Computed values

formula  symmetry  system  method  ionization energy [eV]
CaScGaO4  Pnma  (001) slab  DFT-r2SCAN  6.20